Simulation summary

vdW-DF run on ScZnIn2 [P4/mmm] finished: DOS within ~0.2 eV of EF = 0.347 states/eV per atom, Fermi-surface average of vF = 7.379 10⁵ m/s
DFT-PBEsol run on WPd4 [I4/m], on the lattice of WNi4 finished: DOS within ~0.2 eV of EF = 0.547 states/eV per atom
DFT (r2SCAN) run on sinoite (Si2N2O), +3.6% shear strain between [100] and [001] finished: strain energy = 3.097 meV per atom, shear stress = 2.303 GPa
WC run on ordered Sn0.5Ge0.5GaP2 [Fmm2] finished: computed band gap = 0.00 eV
HSE03+SOC run on Ru2In3Pb [Pmma] finished: computed band gap = 0.00 eV
hybrid DFT (HSE06) run on MnPt2Sb [I4/mmm] finished: DOS within ~0.2 eV of EF = 0.334 states/eV per atom, spin polarisation of the electronic states near the Fermi level = -13.25 %, largest local magnetic moment (spin contribution) = 4.200 μB
HSE06+BSE run on CAl4Cl6O [R3m] finished: lowest direct exciton binding energy = 1.547 eV, photon energy of the first optically allowed exciton resonance = 2.016 eV
DFT (r2SCAN) run on MnB4 [Immm], +4.5% shear strain between [001] and [100] finished: net magnetic moment μ = 0.13 μ_B/atom
DFT (LDA) run on KBaGeO3F [P-6m2] (remark: doubtful: it includes the strain energy of another functional's geometry) finished: enthalpy of formation = -2.32 eV atom⁻¹
DFT-PBEsol run on FeCo4Pt6Zn [Pmm2] finished: enthalpy of formation = -0.15 eV atom⁻¹
DFT-PBEsol run on BaPbRu2O6 [P3m1] finished: mean atomic volume = 14.4 Å³/atom
hybrid DFT (HSE06) run on Nb12WO33 [C2], -0.5% biaxial strain in the (100) plane finished: distance from Nb to its farthest first-shell neighbor = 2.282 Å, strain along the (100) plane normal = 0.545 %